First-principles data

r²SCAN run on IrCo2Ni (P3m1) finished: net spin moment = 1.3 μB per atom
GGA-PBEsol run on MoFeNi2P2 (Amm2), +1% biaxial strain in the (001) plane finished: net spin moment = 0.3 μB per atom
LDA run on Mo3Co (Pm-3n), in the Mo3Ir lattice finished: net spin moment = 0.3 μB per atom
r²SCAN run on TaCrN2 (Imm2) finished: net spin moment = 0.2 μB per atom